According to HSE, Mg2B2C in C2/m (remark: doubtful: the cell and its end members may not have kept one structure) has an enthalpy of mixing ΔH_mix from the C2/m end members Mg2C3 and Mg2B3 of -110.2 meV atom⁻¹.